{"compound": "CsRbH2I4", "space_group": "I422", "method": "hybrid DFT (HSE06)", "volume per atom [Å³/atom]": 42.0}